r2SCANh run on orthorhombic AlZnON (I212121) finished: net magnetization = 0.0 μB/atom
r2SCAN meta-GGA run on tetragonal TaTiC2 (P42/mmc) finished: root-mean-square band velocity at EF = 7.10 10⁵ m/s, unscreened plasma frequency along a = 6.31 eV, plasma frequency ωp along b = 6.31 eV, plasma frequency along the c axis = 4.94 eV